Calculated properties

According to r2SCAN meta-GGA, PdPtAuSn (I-4m2) has a mean Bader charge (Pd) of -0.16 e, a mean Bader charge (Pt) of -0.55 e, a mean Bader charge (Au) of -0.28 e and a mean Bader charge (Sn) of 0.99 e.
At the r2SCAN+rVV10 level, Cs3K3Te4Se2 (P-62m) shows a mean Bader charge (Cs) of 0.74 e, a mean Bader charge (K) of 0.82 e, a mean Bader charge (Te) of -0.78 e and a mean Bader charge (Se) of -0.79 e.
According to r2SCAN+rVV10, C13H21NO2S2 (P21) has a mean Bader charge (C) of 0.03 e, a mean Bader charge (H) of 0.08 e, a mean Bader charge (O) of -1.28 e, a mean Bader charge (N) of -1.41 e and a mean Bader charge (S) of 0.99 e.
At the r2SCAN meta-GGA level, BaSc(AsO4)2 (C2/m) shows a mean Bader charge (Ba) of 1.71 e, a mean Bader charge (Sc) of 2.19 e, a mean Bader charge (As) of 2.83 e and a mean Bader charge (O) of -1.20 e.
At the r2SCAN meta-GGA level, FrOH·H2O (Cmc2_1) shows a mean Bader charge (Fr) of 0.89 e, a mean Bader charge (O) of -1.34 e and a mean Bader charge (H) of 0.59 e.
According to r2SCAN meta-GGA, Ca2CuAu4Si3 (P-4m2) has a mean Bader charge (Ca) of 1.46 e, a mean Bader charge (Cu) of 0.14 e, a mean Bader charge (Au) of -1.13 e and a mean Bader charge (Si) of 0.48 e.
According to r2SCAN+rVV10, Rb2MnCrS4 (Fddd) has a mean Bader charge (Rb) of 0.83 e, a mean Bader charge (Mn) of 1.15 e, a mean Bader charge (Cr) of 1.32 e and a mean Bader charge (S) of -1.03 e.
According to r2SCAN meta-GGA, Ti10AuSn6 (P-31m) has a mean Bader charge (Ti) of 1.10 e, a mean Bader charge (Au) of -1.59 e and a mean Bader charge (Sn) of -1.57 e.